CaZr5C3 (space group C2/m); r2SCAN; density: 5.37 g/cm³; energy above competing phases: 75 meV/atom; cohesive energy: 6.59 eV/atom; states at Fermi level: 0.45 per eV per atom
Li2NiSn (space group F-43m); r2SCAN; density: 5.53 g/cm³; energy above competing phases: 17 meV/atom; cohesive energy: 3.09 eV/atom; states at Fermi level: 0.42 per eV per atom
MoSbS4 (space group P1); r2SCAN+rVV10; density: 4.16 g/cm³; energy above competing phases: 74 meV/atom; cohesive energy: 4.07 eV/atom
Sr2TiSiO6 (space group P21/m); r2SCAN; density: 4.35 g/cm³; energy above competing phases: 82 meV/atom; cohesive energy: 6.28 eV/atom
Ti9In3O2 (space group C2/m); r2SCAN; density: 6.12 g/cm³; energy above competing phases: 38 meV/atom; cohesive energy: 4.90 eV/atom; states at Fermi level: 0.45 per eV per atom
TaOsIr (space group Cmcm); r2SCAN; density: 20.47 g/cm³; energy above competing phases: 182 meV/atom; cohesive energy: 8.08 eV/atom; states at Fermi level: 0.76 per eV per atom
Ta2VBi (space group P4/nmm); r2SCAN+rVV10; density: 12.83 g/cm³; energy above competing phases: 146 meV/atom; cohesive energy: 5.95 eV/atom; states at Fermi level: 0.81 per eV per atom
Fe2AlSn (space group P4/nmm); r2SCAN; density: 6.53 g/cm³; energy above competing phases: 76 meV/atom; cohesive energy: 4.14 eV/atom; states at Fermi level: 0.44 per eV per atom